First-principles data

Within BEEF-vdW, MoNiAg2Al6 (Amm2, orthorhombic) (at 3 GPa) is found to have a density of electronic states g(E) within roughly 0.2 eV on either side of the Fermi level of 0.323 states/eV per atom.
Hf2RuPdP2 (P-4m2, tetragonal) was studied in WC, where its calculated VBM–CBM gap equals 0.36 eV.
Within DFT (PBEsol), K4Na2SbBi (P-6m2, hexagonal) is found to have a lowest optical phonon frequency at Γ (imaginary shown as negative) of 36.57 cm-1.
Within SCAN+rVV10, NaSrSb (P63/mmc, hexagonal) (+1% [1-100] uniaxial strain) is found to have a strain energy of 0.166 meV/atom and a uniaxial normal stress (compression negative) of 0.183 GPa.
Ag2PdSn (P3m1, trigonal) was studied in DFT (PBEsol), where its enthalpy of formation equals -0.05 eV/atom.
Within EAM (force field), FePt6Ag (P4/mmm, tetragonal) is found to have a volume of 14.5 Å3/atom.
Cd4Ag4Bi3Sb (I4mm, tetragonal) was studied in hybrid DFT (HSE06), where its density of electronic states g(E) within roughly 0.4 eV on either side of the Fermi level equals 0.282 states/eV per atom.
Zr5TiGa2C2 (Amm2, orthorhombic) was studied in hybrid DFT (HSE06), where its enthalpy of formation equals -0.78 eV/atom.
In the lab, UPS (ZrSiS type, P4/nmm) shows an ordered moment of 1.6 μB (for U). Within PBEsol+SOC, UPS (I4/mmm, tetragonal) (remark: doubtful) is found to have a density of electronic states g(E) within roughly 0.2 eV on either side of the Fermi level of 1.399 states/eV per atom, a maximum site-projected spin moment of 0.841 μ_B and a max. abs. orbital moment on a single atom of 1.142 μ_B.
LaFCl2 (P63/mmc, hexagonal) (ε_biax = +1.6% in the (0001) plane) was studied in r2SCAN+D3(BJ), where its volume equals 24.3 Å3/atom.
CrMoPAs3 (Cm, monoclinic) (keeping the WMoPAs3 lattice) was studied in DFT (r2SCAN), where its average nearest-neighbour interatomic distance equals 2.490 angstrom and its average distance from the Cr site to its 8 nearest neighbors equals 2.586 angstrom.
ScTi4Al5 (P4/mmm) was studied in PET-OMat-S (machine-learned potential), where its volume equals 16.8 Å3/atom.